First-principles data

formula & system & method & remark & lowest principal value of the elastic dipole (positive if it expands the crystal) (charge +1, Fermi level at the valence band top) [eV] & middle principal value of the elastic dipole (positive if it expands the crystal) (charge +1, Fermi level at the valence band top) [eV] & highest principal value of the elastic dipole (positive if it expands the crystal) (charge +1, Fermi level at the valence band top) [eV] \\
\hline
w-AlN & Mg dopant on an Al site complexed with a Zr dopant on an Al site, most favourable atomic arrangement for each defect charge & HSE06 & not checked against measurements & 16.0 & 18.9 & 19.0 \\
baddeleyite-type HfO$_{2}$ & La dopant on a Hf site complexed with a Ta dopant on a Hf site, most favourable atomic arrangement for each defect charge & HSE06 & the supercell may bias an open shell's anisotropy; not checked against measurements & 7.2 & 17.3 & 22.9 \\